Calculated properties

With MACE-MPA-0 (machine-learned potential), we obtain for HfTa2Ru3 in P4/mmm a lowest optical phonon at the zone centre (negative if imaginary) of 56.58 cm⁻¹. Calculations on Ta3GaC in Cmcm with r2SCAN yield an energy of formation of -0.6 eV/atom. Calculations on In4GaP3Bi2 in Imm2 with r2SCAN yield an energy of formation of -0.2 eV/atom. With r2SCAN, we obtain for VIr5 in P4/mmm an energy of formation of -0.2 eV/atom. With WC, we obtain for YbHgSn in P63mc (-2% biaxial strain in the (0001) plane) (remark: doubtful) a density of states within about 0.2 eV of the Fermi level of 0.517 states/eV per atom. With PET-OMAD-S (machine-learned potential), we obtain for Pb3Sn2SeTe4 in I4mm a volume of 32 Å³/atom. With r2SCAN, we obtain for Be4Se3O in P-43m (-2% uniaxial strain along [110]) a static permittivity of 10. Calculations on BaMgTe2 in R-3m with r2SCAN0 yield a calculated band gap of 2.9 eV. Calculations on MnHfBr6 in R-3 with r2SCAN yield a mean electron mass of 1.55 m_e. Calculations on Ta2NiAl3 in P63/mmc with PET-OMat-S (machine-learned potential) yield an energy of formation of -0.5 eV/atom. Calculations on CuNb2Sb3 in P-4m2 (-0.75% uniaxial strain along [001]) with HSE06 yield a lowest optical phonon at the zone centre (negative if imaginary) of 94.06 cm⁻¹. With vdW-DF-C09, we obtain for ScAgSe2 in P-421m (remark: doubtful: it includes the strain energy of another functional's geometry) an energy of formation of -1.1 eV/atom. With PBEsol, we obtain for La2CuGa in Pmm2 (remark: without LO-TO splitting) a top optical phonon of 171 cm-1. Calculations on CsInRuH6 in P312 with MACE-MPA-0 (machine-learned potential) yield a volume of 14 Å³/atom. With PET-OMAD-S (machine-learned potential), we obtain for CdHg3STe3 in Amm2 (+1.6% biaxial strain in the (001) plane, other dimensions held) (remark: without LO-TO splitting) a top optical phonon of 208 cm-1. Calculations on Li4Ta3NbO12 in Im-3m with r2SCAN yield a calculated smallest direct gap of 2.650 eV. With HISS, we obtain for BaCaZnTe3 in Cmcm a calculated band gap of 2.4 eV. With r2SCAN, we obtain for Al2TeSe4 in I4/m (+2% biaxial strain in the (001) plane, other dimensions held) a mean distance to the nearest neighbour of 2.476 Å, a shortest distance from Te to its first shell of neighbours of 2.847 Å and a longest distance from Te to its first shell of neighbours of 2.847 Å. Calculations on CdGa2Se2Te2 in C2 with HSE06 yield a calculated band gap of 1.9 eV. Calculations on Ti6HfNb2In3 in Cmmm (-1.2% biaxial strain in the (001) plane) with HSE12+SOC yield a calculated band gap of 0.0 eV. Calculations on La2AsTe in R-3m (+0.5% biaxial strain in the (11-20) plane) with HSE06 (remark: without LO-TO splitting) yield a top optical phonon of 174 cm-1. With PBEsol, we obtain for FrRb3Br4 in Cmmm a shear modulus (Hill average) of 6.39 GPa, a Young's modulus (Hill average) of 16.54 GPa, a Poisson's ratio (Hill average) of 0.294, a longitudinal speed of sound in a polycrystal of 2.370 km/s and a transverse speed of sound in a polycrystal of 1.280 km/s. With vdW-DF3-opt2, we obtain for RbIn2BiI6 in R3 a mean electron mass of 1.43 m_e. Calculations on SrZnGeS4 in I-4 with PET-OMat-S+D3(BJ) (machine-learned potential) yield an elastic constant C44 of 20.65 GPa, a Poisson's ratio (Hill average) of 0.266, a longitudinal speed of sound in a polycrystal of 4.224 km/s, a transverse speed of sound in a polycrystal of 2.385 km/s and an elastic Debye temperature of 276.9 K. Calculations on RbK4CuO2S in P4/mmm with MACE-MPA-0 (machine-learned potential) (remark: without LO-TO splitting) yield a top optical phonon of 624 cm-1. With TPSS, we obtain for MgCuP in F-43m a calculated smallest direct gap of 0.747 eV. With LDA, we obtain for YTiInGa in F-43m (on the lattice of YScInGa) a net moment of 0.2 μB/atom. With PBEsol, we obtain for TiRuFeGe in F-43m (+1.5% uniaxial strain along [001]) a lowest optical phonon at the zone centre (negative if imaginary) of 218.0 cm⁻¹. With MACE-MPA-0 (machine-learned potential), we obtain for TiNb2CN2 in I4/mmm a volume of 11 Å³/atom. Calculations on Ir7Rh2 in P-31m with PBEsol yield a volume of 14 Å³/atom. With optB88-vdW, we obtain for Ca2CuPt3 in R-3m a density of states within about 0.4 eV of the Fermi level of 0.483 states/eV per atom. Calculations on Ba2AlAu in P3m1 with HSE06 yield a calculated band gap of 0.0 eV.